DFT results

Task: estimate the LAK on r²SCAN geometries result for an In atom (with a share of the trapped electrons; neighbours O at 2.16, 2.22, 2.25, 2.32 and 2.33 Å; nearest metal In at 2.88 Å; 1.8 Å from the defect) at an O vacancy (charge 0; the missing O was bonded to 3 In; nearest metals In at 1.7 Å, In at 1.8 Å, In at 2.2 Å, In at 3.2 Å and Ga at 3.6 Å) in amorphous In-Ga-Zn-O (In:Ga:Zn = 3:1:1) (remark: such values missed their lab check, which had only other elements; a learned potential made the glass).
Answer: ¹¹⁵In NQCC (C_Q) 182 MHz and η (EFG) 0.72

Task: estimate the rev-vdW-DF2 on r²SCAN+rVV10 geometries result for Hf adatom on freestanding N-doped divacancy graphene with 4 N atoms substituted at the vacancy edge (remark: the same calculation in r2SCAN+rVV10 missed its lab check).
Answer: binding energy at the most stable site, relative to the free atom (positive = bound) 9.05 eV, penetration transition-state energy vs. free atom -7.68 eV, energy at the most stable site relative to an adatom on the pristine sheet -7.43 eV and energy of the penetration transition state referenced to the adatom on the pristine sheet -6.07 eV

Q: What does one-shot HSE06 on r²SCAN+rVV10 orbitals and geometries give for a freestanding ZrO2 membrane with (101) faces and 5 cation layers, derived from the tetragonal P42/nmc polymorph (indexed on a 3.6 × 3.6 × 5.2 Å cell, with 4 × (O added as a peroxide) on each face per 45 Å² cell) (remark: not checked against measurements; the k-mesh can miss a band edge)?
A: The electron affinity (EA) from the bulk conduction band minimum, higher-vacuum-level face is 2.96 eV and the EA (bulk band edge, lower-vacuum-level surface) is 2.81 eV.

Q: What does spin-polarized r²SCAN+rVV10 on geometries relaxed without spin give for a shorted capacitor of wurtzite GaN (0001) between Cr(110) electrodes (8 cation planes thick, bcc Cr strained to fit the film, single domain) (remark: the same calculation in r2SCAN+rVV10 missed its lab check; an interface reacted; sensitive to spin; carriers spilled into the film in r2SCAN+rVV10, so barriers and fields reflect a pinned band edge, not the interface; includes any change in the interface's bonding)?
A: The change in electron Schottky barrier height on polarization reversal (P away from minus toward the electrode) is -1.73 eV.

Q: What does PBEsol ΔSCF on r²SCAN+rVV10 geometries give for a C atom (bonded to 2 H, C and Ru; one of 2 alike) of intact adsorbed tricarbonyl(2,3-dimethylbutadiene)ruthenium on bare W(110) (coverage 0.88 per nm²) (remark: not checked against measurements; at best metastable, as a reacted form is lower)?
A: The core-level C 1s binding-energy shift (relative to C bonded to 2 H, C and Ru in gaseous Ru(dmbd)(CO)3, after adding the adsorbate-free surface's work function) is -1.23 eV.

Q: What does r²SCAN+rVV10 give for the reaction I(g) → I(surface) on surface formed by adsorbing 7.1 I per nm² on clean NiSi(010) (Miller indices in the Pnma cell whose shortest axis is b) (1.13 nm² cell) (remark: not checked against measurements; a rebuilt layer, which a real surface needn't reach; the starting surface has a lower form)?
A: The average reaction energy from zero to this coverage is -2.62 eV.

Task: estimate the transition-state theory on r²SCAN+rVV10 (no better than guessing on published processes) result for the initial uptake of HfCl4 after the inhibitor 1,3-diisopropylimidazol-2-ylidene (100 Pa; a full layer wherever it stays) on clean W(110) surface versus an a-SiO2 surface with 4.1 OH groups per nm² (precursor at 10 Pa) (remark: this method missed its lab check on sticking probabilities; first steps on ideal surfaces, not a film's selectivity; one patch of a glass that a learned potential made; the slab has a lower form; this approach missed its lab check on selectivity; uptake on SiO2 may be too high; uptake on W(110) may be too high).
Answer: orders of magnitude by which uptake on W(110) is faster than on SiO2 at 150 °C 0.0, orders of magnitude by which uptake on W(110) is faster than on SiO2 at 250 °C 0.0 and orders of magnitude by which uptake on W(110) is faster than on SiO2 at 350 °C 0.0

Task: estimate the r²SCAN+rVV10 on rev-vdW-DF2 geometries result for an ordered monolayer of the thiol C4H10S (R-SH → RS* + ½ H2, R = butyl) on clean Ag(111) single-crystal surface (5.56 molecules per nm², 2 per cell) (remark: not checked against measurements; without the metal adatoms that real thiolates bind).
Answer: ΔE_rxn per molecule (vs uncoated surface + gas, negative if favourable) -1.05 eV

Task: estimate the RPBE//rev-vdW-DF2 result for the surface reaction CH3CHCH2_ads → CH3CHCH_ads + H_ads on NiAl(110), Al/Ni termination (remark: the reactant is unbound in this method, so this means little).
Answer: forward barrier Ea,fwd, referenced to the adsorbed reactant 0.94 eV

Q: What does PBEsol give for tetragonal (P42/nmc) Hf0.5Zr0.5O2 with Ca on 3.12% of the cation sites and compensating vacancies on 1.56% of the O sites (clamped to the polar phase's (111) plane at 0% biaxial strain, in its own lowest orientation, one quasi-random Zr16Hf15CaO63 cell) (remark: not checked against measurements)?
A: The shortest lattice parameter of the pseudocubic cell is 5.064 Å, the pseudocubic lattice parameter bpc, with apc ≤ bpc ≤ cpc is 5.064 Å and the largest pseudocubic lattice parameter is 5.177 Å.

Q: What does r²SCAN+rVV10 give for H3SiNMe2 adsorbed on the clean Ru(0001) surface (coverage 0.99 per nm², reacted: split into SiC2H6N (on Ru) and 3 × H (on Ru), 3 Si-H bonds opened)?
A: The minimum Si-Ru distance between adsorbate Si and surface Ru is 2.32 Å and the minimum H-Ru distance between adsorbate H and surface Ru is 1.67 Å.

Q: What does harmonic transition-state theory on r²SCAN+rVV10//rev-vdW-DF2 give for the reaction CpH* → (Cp)* + H* on Si-terminated IrSi(011) (axes b < a < c) (remark: the same calculation in rev-vdW-DF2 missed its lab check on barriers)?
A: The log10(k1/s⁻¹), forward step, T = 200 °C is 3.9, the log10(k1/s⁻¹), forward step, T = 300 °C is 5.6, the log10(k1/s⁻¹), forward step, T = 400 °C is 6.8, the log10 kb (s⁻¹ per site, unit coverages) at 300 °C is 7.1 and the log10 of the reactive sticking coefficient at 300 °C is 0.0.

Task: estimate the rev-vdW-DF2 result for the reaction RhCl(CO)2* + BH2* → Rh(CO)2* + BH2Cl* on Rh(111) (remark: this method puts whole depositions too far uphill).
Answer: energy change of the surface reaction, each species adsorbed on its own 0.14 eV

Q: What does ωB97M(2)//PBE0-D3(BJ) give for the gas-phase reaction Te(NMe2)2 → TeH(NMe2) + MeN=CH2 (remark: not checked against measurements)?
A: The ΔH‡_298K for a single step is 200.4 kJ mol⁻¹.

Task: estimate the r²SCAN+rVV10//rev-vdW-DF2 result for the reaction MoCp(CO)2(NO)* → MoCp(CO)(NO)* + CO* on Mo(110) precovered with 1.7 (Cp) per nm² (1.75 nm² cell) (remark: the same calculation in rev-vdW-DF2 missed its lab check on clean surfaces' barriers).
Answer: transition-state energy referenced to the vapour-phase reactant -6.49 eV

Q: What does r²SCAN + transition-state theory with r²SCAN vibrations give for orthorhombic NiAl3 (space group Pnma, orthorhombic) (stoichiometric crystal) (remark: this method missed its lab check on diffusion in compounds; leaves out a mechanism that could be faster; a lower path may exist)?
A: The local Arrhenius slope −kB ∂ln D/∂(1/T) at 300 °C for net-transport, non-tracer D of whole formula units along b is 2.08 eV, the common logarithm of the b-axis net-transport diffusivity (not the tracer value) of whole formula units in cm²/s at 100 °C is -29.4, the common logarithm of the b-axis net-transport diffusivity (not the tracer value) of whole formula units in cm²/s at 300 °C is -19.6, the common logarithm of the b-axis net-transport diffusivity (not the tracer value) of whole formula units in cm²/s at 400 °C is -16.9, the frequency factor of the diffusion coefficient for net transport of entire formula units in the b direction (not tracer diffusion) is 0.05 cm²/s and the activation volume of the effective mass-transport diffusion coefficient of complete formula units, non-tracer, ∥ b is 1.08 atomic volumes.

Q: What does LAK on r²SCAN geometries give for an O atom (bonded to 1 Ga and 3 Zn; 3.49 Å from the defect) at interstitial H (charge -1; as a hydroxyl; nearest metals Zn at 2.5 Å, In at 2.6 Å, Zn at 2.6 Å, Zn at 2.9 Å and Zn at 3.0 Å) in amorphous In-Ga-Zn-O (In:Ga:Zn = 1:1:2) (remark: such values missed their lab check; a learned potential made the glass; it may ionize in a larger cell; metals trap two of the electrons, and in HSE06 such forms are almost never as stable as charge +1; includes a lasting rearrangement of the glass)?
A: The oxygen-17 quadrupolar coupling C_Q is 2.50 MHz.

Q: What does transition-state theory on RPBE//r²SCAN+rVV10 give for the reaction O-Mo(NtBu)2(NMe2)* + NH3 → O-Mo(NtBu)2(NH2)* + HNMe2 (co-reactant's ligand exchange; following O-H* + Mo(NtBu)2(NMe2)2 → O-Mo(NtBu)2(NMe2)* + HNMe2; the grafted Mo is bonded to one O of the surface) on low-cristobalite SiO2(101) with 4.9 single silanol groups per square nanometre (1.63 nm² cell) (remark: r2SCAN+rVV10 missed its lab check on barriers; a higher saddle may lie on the way; a lower path may exist)?
A: The log10 of the number of barrier crossings per second per free site from the gas at 1 Torr, 100 °C is -15.7, the log10 of the number of barrier crossings per second per free site from the gas at 1 Torr, 200 °C is -12.0, the log10 of the number of barrier crossings per second per free site from the gas at 1 Torr, 300 °C is -9.6, the log10 of the number of barrier crossings per second per free site from the gas at 1 Torr, 400 °C is -7.8, the log₁₀ of the first-order rate constant for reaction from the adsorbed state, in s⁻¹, at 100 °C is -8.5 and the log₁₀ of the first-order rate constant for reaction from the adsorbed state, in s⁻¹, at 200 °C is -4.2.

Q: What does ωB97M-V/C-PCM//B3LYP-D4 give for the breaking of the Si-N bond by H2F3⁻(aq) in SiN_x modeled as the cluster Si(NHSiH3)3-NH2 (3 further explicit waters, etchant at 1 mol/L, associative path) (remark: this method missed its lab check; the change with temperature is unreliable; ωB97M-V's Si-N barriers are far below those from measured etch rates)?
A: The lg(k/s⁻¹) per bond from Eyring theory at 80 °C and c(etchant) = 1 mol/L is 5.8.

Q: What does rev-vdW-DF2//r²SCAN+rVV10 give for the reaction NH2(surface) + 1/2 F2(g) → F(surface) + 1/2 N2(g) + H2(g) on AlN(10-10), with one NH2 on each top Al and one H on each top N, after replacing 2.2 NH2 per nm² by F (0.93 nm² cell) (remark: not checked against measurements)?
A: The average reaction energy from zero to this coverage is -3.25 eV.

Task: estimate the PBEsol ΔSCF on HSE06 geometries result for a Ga atom (bonded to 5 O at 1.88 to 1.96 Å; 5.2 Å into the amorphous InGa3Zn2O8 from the interface) in a stack of a-Al2O3 on a-InGa3Zn2O8 (remark: atoms' shifts narrowly missed their lab check; one small model of the interface).
Answer: Ga 2p BE shift (reference: mean peak position inside the amorphous InGa3Zn2O8 film) -0.16 eV, initial-state shift ΔEB of the Ga 2p level relative to its mean in the interior of the amorphous InGa3Zn2O8 -0.17 eV and screening contribution to the Ga 2p binding energy shift relative to the average in the amorphous InGa3Zn2O8 interior 0.01 eV

Task: estimate the PBE0-D4//rev-vdW-DF2 result for the sublimation 1/4 Zn4(dmae)4(Et)4(s) → ZnC6H15NO(g) (molecular crystal, space group P21/c, 4 formula units per primitive cell, an ordered model of a disordered crystal) (remark: the same calculation in rev-vdW-DF2 missed its lab check on differences between like compounds).
Answer: magnitude of the static lattice energy (vibrations neglected) 133.8 kJ mol⁻¹ and sublimation enthalpy at 298 K from the static energy with a −2RT correction 128.9 kJ mol⁻¹

Q: What does HSE06 + transition-state theory with a kT/h prefactor give for oxygen vacancy (V_O) close to the interface between amorphous Al2O3 and amorphous In3GaZn2O8 (2.1 Å into the amorphous Al2O3 from interface 2, total charge +1, reaction: H in the O vacancy → the vacancy + H on a nearby anion) (remark: one path at one site in one model; not checked against measurements)?
A: The common logarithm of the forward rate coefficient in s⁻¹, with zero-point correction, at 125 °C is -23.9 and the common logarithm of the forward rate coefficient in s⁻¹, with zero-point correction, at 400 °C is -8.6.

Task: estimate the r2SCAN result for a Ga atom (with a share of the trapped electrons; neighbours O at 1.87, 1.89 and 1.93 Å; nearest metal In at 2.67 Å; 3.57 Å from the defect) at interstitial H (charge -1; as a hydroxyl; nearest metals Ga at 2.4 Å, In at 2.5 Å, Zn at 2.6 Å, In at 2.6 Å and Ga at 3.5 Å) in InGaZnO4 quenched into the amorphous state at 3 K ps⁻¹ (remark: not checked against measurements; a learned potential made the glass; metals trap two of the electrons, and in HSE06 such forms are almost never as stable as charge +1; includes a lasting rearrangement of the glass; without the cell's charged background, about 0.2 eV higher per unit of positive charge; with the core hole its sign may differ).
Answer: initial-state gallium 1s core-electron binding energy minus its mean value in the film without defects 0.24 eV and Ga 1s binding energy shift without final-state effects, relative to the same atom in the absence of the defect 0.47 eV

Task: estimate the BEEF-vdW on rescaled rev-vdW-DF2 geometries result for gallium incorporated at one Si lattice site 0.4 Å beneath the TaSi2(10-12) surface (Si-terminated) (remark: the same calculation in rev-vdW-DF2 missed its lab check on pure metals).
Answer: substitutional incorporation energy (Ga source: gaseous GaH3 minus 3/2 H2, Si sink: crystalline Si) -1.30 eV and ΔE_seg (this site minus the equivalent site at 4.2 Å depth) -0.55 eV

Task: estimate the scalar-relativistic r²SCAN result for an isolated pair of neutral Hf and W atoms (lowest electronic state found).
Answer: E_HOMO at R = 1.5 Å -3.13 eV, E_HOMO at R = 1.6 Å -3.75 eV, E_HOMO at R = 1.8 Å -3.40 eV, E_HOMO at R = 2 Å -3.98 eV and E_HOMO at R = 2.2 Å -4.09 eV

Task: estimate the r2SCAN result for a Zn atom (bonded to 5 O at 1.97 to 2.47 Å) in amorphous In-Ga-Zn-O (In:Ga:Zn = 3:2:1) (defect-free, quenched sample 2) (remark: such values missed their lab check; a learned potential made the glass).
Answer: ⁶⁷Zn NMR quadrupolar coupling parameter C_Q 13.9 MHz and η (EFG) 0.52

Q: What does PBEsol on HSE06 geometries give for an N dangling bond (backed by two Si) with Se in place of the N (charge 0; 2.1 Å into the amorphous SiO2 from the interface; nearest its centre are Se at 0.0 Å, Si at 2.2 Å and Si at 2.2 Å) in a stack of nitrogen-containing SiO2 on the (001) surface of silicon (remark: atoms' shifts narrowly missed their lab check; one small model of the interface)?
A: The average initial-state O 1s BE shift due to the defect for the 2 atoms in the lower-valued of 2 groups 3.2 Å from its center is 0.14 eV, the change in O 1s binding energy on introducing the defect (initial-state model, 2-atom average for the higher-valued of 2 kinds of site 3.2 Å from the defect centre) is 0.21 eV, the defect-induced O 1s XPS binding energy shift in the initial-state approximation, averaged over 2 atoms located 3.3 Å from the center of the defect is 0.02 eV, the initial-state Si 2p binding energy shift due to the defect, for a single atom 3.4 Å from the defect centre is -0.05 eV, the initial-state Si 2p binding energy shift due to the defect, for a single atom 3.5 Å from the defect centre is -0.04 eV and the initial-state Si 2p binding energy shift due to the defect, for a single atom 3.6 Å from the defect centre is 0.07 eV.

Task: estimate the B3LYP-D4/C-PCM with no outer waters result for aqueous [Cd(HO2)3(H2O)2]⁻ (distorted trigonal bipyramidal, singlet, ligand bound by 3 O, protonated at O ×3; ligand, in any protonation state: peroxide).
Answer: d(O–H) of the most positively charged hydrogen 0.970 Å, zero-point energy correction 255.7 kJ mol⁻¹ and CN of Cd 5

Task: estimate the LAK on r²SCAN geometries result for a Zn atom (bonded to 4 O at 1.94 to 2.00 Å) in amorphous In-Ga-Zn oxide (In:Ga:Zn = 5:1:6) (defect-free, quenched sample 4) (remark: such values missed their lab check; a learned potential made the glass).
Answer: ⁶⁷Zn NMR quadrupolar coupling parameter C_Q 22.9 MHz

Task: estimate the LC-ωPBE-D3(BJ)/SMD//B3LYP-D4 result for the hydrolysis of the Si–C bond in Si(OH)2F-CH2SiH3 (a cluster model of SiC or SiCO) by water in aqueous solution (3 further explicit waters, in pure water, associative path) (remark: this method missed its lab check; in ωB97M-V/SMD it lies below a neighboring minimum, so is no barrier from that side).
Answer: ΔG‡(TS1) relative to separated reactants (Si–O formation + 3 H transfers, 25 °C) 76.5 kJ mol⁻¹

Q: What does one-shot HSE06 on r²SCAN+rVV10 orbitals and geometries give for a self-supporting (110)-cut sheet of orthorhombic HfO2 (polar space group Pmn2_1, No. 31) made up of 5 layers of cations (indexed on a 3.4 × 5.1 × 3.8 Å cell, with 4 H2O taken up on each face per 47 Å² cell) (remark: not checked against measurements)?
A: The ΔE vs. bulk m-phase (P21/c) and free H2O at 0 K is 58.1 meV per cation and the energy of the parent bulk crystal relative to the bulk monoclinic (P21/c) phase is 136.2 meV per cation.